Crystal; Space group; Case; Theory; Remark; Result
ordered RuGe0.2Si0.8; #166; +1.2% shear strain between [1-100] and [11-20]; DFT (PBEsol); -; "density of states within about 0.2 eV of the Fermi energy 0.145 states/eV per atom; E_strain 0.631 meV atom⁻¹; shear stress σ_s 1.345 GPa"
ordered AlAs0.75Sb0.25; #160; at 4 GPa; DFT (PBEsol); -; electron effective mass 0.31 m₀
Ga2BC2; #139; -; DFT-LDA; -; theoretical band gap 0.00 eV
fluorite-type nickel disilicide; -; -1.5% uniaxial strain along [110]; DFT (PBE); without LO-TO splitting; highest phonon wavenumber at q = 0 (without LO–TO splitting) 326 cm-1